RbTlGeCl5Br (space group Imm2); PBEsol; volume 26.8 Å³ per atom
KNa2Au3BiSb (space group R3m); LDA; volume 24.6 Å³ per atom